* CH3O adlayer on the Si-terminated (10-11) surface of hexagonal MoSi2, surface cell area 1.07 nm²: optB88-vdW//rev-vdW-DF2 (remark: not checked against measurements; the surface itself rearranges; may be far too high, as forms that rebuild the surface were set aside) mean formation energy per adsorbate (11.2 per nm², against CH4(g), H2O(g) and H2(g)) 0.20 eV, mean formation energy per adsorbate (12.2 per nm², against CH4(g), H2O(g) and H2(g)) 0.31 eV, mean formation energy per adsorbate (14.1 per nm², against CH4(g), H2O(g) and H2(g)) 0.55 eV
* an adlayer of SiH3 on Si-terminated C49-TiSi2(021) (axes a < c < b), 1.36 nm² cell: optB88-vdW//rev-vdW-DF2 (remark: not checked against measurements) mean formation energy per adsorbate (0.7 per nm², against SiH4(g) and H2(g)) -0.90 eV, mean formation energy per adsorbate (3.7 per nm², against SiH4(g) and H2(g)) -0.68 eV, mean formation energy per adsorbate (5.2 per nm², against SiH4(g) and H2(g)) -0.62 eV, mean formation energy per adsorbate (8.8 per nm², against SiH4(g) and H2(g)) -0.16 eV, mean formation energy per adsorbate (9.6 per nm², against SiH4(g) and H2(g)) -0.02 eV
* N(CH3)2/Mo(110), surface cell area 1.12 nm²: rev-vdW-DF2 mean formation energy per adsorbate (0.9 per nm², against CH4(g), NH3(g) and H2(g)) 0.54 eV, mean formation energy per adsorbate (1.8 per nm², against CH4(g), NH3(g) and H2(g)) 0.54 eV, mean formation energy per adsorbate (2.7 per nm², against CH4(g), NH3(g) and H2(g)) 0.57 eV, mean formation energy per adsorbate (3.6 per nm², against CH4(g), NH3(g) and H2(g)) 0.57 eV, mean formation energy per adsorbate (4.5 per nm², against CH4(g), NH3(g) and H2(g)) 0.78 eV, mean formation energy per adsorbate (5.3 per nm², against CH4(g), NH3(g) and H2(g)) 0.92 eV
* N-covered Ru(10-11) surface (atomic N adlayer), surface cell area 0.93 nm²: optB88-vdW//rev-vdW-DF2 mean formation energy per adsorbate (1.1 per nm², against N2(g)) -1.09 eV, mean formation energy per adsorbate (4.3 per nm², against N2(g)) -0.95 eV, mean formation energy per adsorbate (7.6 per nm², against N2(g)) -0.74 eV, mean formation energy per adsorbate (8.6 per nm², against N2(g)) -0.68 eV, mean formation energy per adsorbate (9.7 per nm², against N2(g)) -0.53 eV, mean formation energy per adsorbate (11.9 per nm², against N2(g)) -0.22 eV